Crystal	Space group	Case	Theory	Remark	Result
polar orthorhombic ZrO2 (No. 29) with 3.12% of the anions replaced by N and 1.56% of the O sites vacant to balance charge	-	(001) film, -2% biaxial, Zr32O61N2 cell, coherent reversal (tetragonal pathway)	DFT (LDA)	not checked against measurements	ferroelectric switching barrier 26.0 meV per formula unit; reaction energy of polarization switching, E_final − E_initial, without dopant rearrangement 13.6 meV per formula unit; Ps along c (ΔP/2) 55.8 μC cm⁻²
one S atom on free-standing monolayer h-BN with a six-atom pore (one ring) whose 6 edge atoms are each terminated by one H	-	-	transition-state theory on r2SCAN+rVV10	not checked against measurements; bonds of the sheet break open; the atom probably desorbs more easily than it passes; rough, by a factor of ten or more; no tunnelling	lg(k_cross/s⁻¹) for the barrier through the sheet (from the landing site, 25 °C) -22.6; log10 of the pre-exponential factor in s⁻¹ for permeation through the sheet starting where the guest lands, 25 °C 12.3; lg(k_cross/s⁻¹) for the barrier through the sheet (from the landing site, 400 °C) -3.1; log10 of the pre-exponential factor in s⁻¹ for permeation through the sheet starting where the guest lands, 400 °C 12.3
a single Co adatom on Ti(0001) under 1.5% of biaxial compression	-	-	r2SCAN+rVV10	this method missed its lab check on metal adatoms; functionals disagree on its spin	adatom adsorption energy E_ads (gas-phase atom as zero, negative if bound) -4.188 eV
tetragonal rutile tin dioxide	-	point defect Fe_Sn, most stable configuration of each charge state	DD-r2SCAN	not checked against measurements	Ω_rel at q = 0 -5.0 Å^3
the aqueous reaction SiF3(SiH3) + HOCl → HCl + SiF3(OSiH3)	-	undissociated molecules at 1 mol/L in pure water, no explicit solvent	ωB97M-V/C-PCM//B3LYP-D4	checked against only a few measurements	G(products) − G(reactants) at 25 °C -454.7 kJ mol⁻¹
GeO2 with an amorphous structure	-	reaction Ge-O + HCl → Ge-Cl + H-O of one molecule with one Ge-O bond, site selected as typical, Ge–O distance 1.74 Å, first shell of 4 O for the attacked Ge and 2 Ge for the leaving O, Ge–O–Ge = 126°	r2SCAN+rVV10	a learned potential made the glass	theoretical supercell bandgap at the Γ point prior to insertion of the molecule 3.80 eV; theoretical supercell band gap at Γ with the unreacted molecule nearby 3.55 eV
near-interfacial Ge_i defect in a heterostructure of HfO2/SiO2 on Si0.75Ge0.25(001) epitaxially strained to Si	-	0.9 Å into the Si0.75Ge0.25 from interface 4, the lower (001) face of Si0.75Ge0.25 against SiO2, bonded to 3 O at charge +2, bonded to 2 Si at charge -1	HISS	one site in one model; its depth differs with its charge; the same calculation in HSE06 missed its lab check	Hubbard U of the defect level, U_eff, with q = +1 as the middle charge state 0.18 eV
β-Ga2O3(-201) capped with amorphous Al2O3	-	O atom (bonded to 1 H at 0.97 Å and 3 Al at 1.97 to 2.02 Å; bonded to the added H; 0.9 Å into the amorphous Al2O3 from the interface) at interstitial H (charge +1; 0.5 Å into the amorphous Al2O3 from the interface) in a stack	r2SCAN ΔSCF on HSE06 geometries	atoms' shifts narrowly missed their lab check; one small model of the interface; the glass has partly ordered	O 1s CLS vs. the same atom with the defect absent 2.93 eV
V_O–N complex near the m-HfO2(001)/a-SiO2 interface	-	distance to interface 1 = 1.5 Å, in m-HfO2	hybrid DFT (HSE06)	one site in one model; a metastable level; includes a wider rearrangement of the stack; this method missed its lab check	ε(+5/+4) − E_VBM (monoclinic HfO2) 0.81 eV; ε(+2/+1) − E_VBM (monoclinic HfO2) 2.39 eV; ε(+1/0) − E_VBM (monoclinic HfO2) 1.68 eV
hafnium diboride	P6/mmm, hexagonal	Sc diffusing by the vacancy mechanism, occupying the Hf lattice site, associated with a missing Hf atom	DFT (r2SCAN)	not checked against measurements; activation energies built on it missed their lab check	migration barrier within the (001) plane 6.48 eV; Em (3D), upper bound 9.02 eV; peak energy of the highest impurity–vacancy exchange step, measured from the most strongly bound impurity–vacancy pair 5.28 eV
gallium nitride	P6_3mc, hexagonal	substitutional F on the N site at a pure-edge threading dislocation (b = a), Burgers vector 1/3⟨11-20⟩, line along [0001], glide plane (1-100), core structure: 8 ring, one defect per 10.4 Å of line	HSE06 on r2SCAN geometries	the same calculation in r2SCAN missed its lab check in Si; the clean core has a lower form, which was corrected for; the core shifts or is rebuilt, so it depends on the defects' spacing	dislocation binding energy with the Fermi level at the middle of the band gap, positive if attractive, defect charge +2 in the bulk and 0 at the dislocation core 2.37 eV; Eb to the dislocation (q = +2, Eb > 0 attractive) 1.94 eV; Eb to the dislocation (q = 0, Eb > 0 attractive) 4.52 eV
amorphous InGaZnO_x (In/Ga/Zn molar ratio 2/1/3)	-	O atom (bonded to 1 Ga and 2 Zn; 2.84 Å from the defect) at an O vacancy holding one H (charge +1; as H on metal; the missing O was bonded to 1 In, 1 Ga and 1 Zn; nearest metals Zn at 1.9 Å, In at 2.2 Å, In at 3.0 Å, Zn at 3.1 Å and Zn at 3.1 Å)	HSE06 on r2SCAN geometries	such values missed their lab check; a learned potential made the glass; includes a lasting rearrangement of the glass	¹⁷O QCC (C_Q) -3.76 MHz
bare β-Si3N4 (0001) surface	-	C atom (in C5HF6O2; bonded to O and 2 C, and to N of the surface; one of 2 alike) of reacted hexafluoroacetylacetone (enol) (split into C5HF6O2 (on N and Si) and H (on N)), coverage = 0.67/nm2	r2SCAN+rVV10	the surface is metastable, as it has a lower form; other products may be lower	C–O bond length 1.46 Å; length of the C–C bond 1.56 Å; distance from adsorbate C to the bonded surface N atom 1.47 Å; height above the topmost non-hydrogen atom of the adsorbate-free surface 1.0 Å
Rh(111) (clean surface)	-	Ti atom (bonded to 4 Br, and to 4 Rh of the surface) of intact adsorbed TiBr4, coverage = 1.01/nm2	RPBE ΔSCF on r2SCAN+rVV10 geometries	its lab check passed, but had no case like this; partly dissociated, with a bond stretched by over 18%; its calibration, in a metal, may not carry over; less sure for a transition metal in a compound	Ti 2p3/2 core-level binding energy relative to EF (calibrated against one experimental peak) 454.63 eV
α-gallium oxide	-	point defect Mn_Ga, q = +1, S = 3/2, without phonon–carrier scattering, n_def = 1×10²⁰ cm⁻³	PBEsol (partly with r2SCAN force constants) + T-matrix and Boltzmann transport	the same calculation in r2SCAN missed its lab check on dopants that give free carriers; the defect's scattering is probably a little low; leaves out scattering by the defect's spin or reorientation	lattice thermal conductivity perpendicular to the c axis at 300 K 14.5 W m⁻¹ K⁻¹; c-axis lattice thermal conductivity κL at 300 K 15.1 W m⁻¹ K⁻¹
stack of 6 MoS2 monolayers in AbA BcB AbA CaC BcB CaC order	-	sites labeled bottom to top, uppercase for anions and lowercase for cations	r2SCAN+rVV10	not checked against measurements	interlayer binding energy per interface 22.18 meV Å⁻²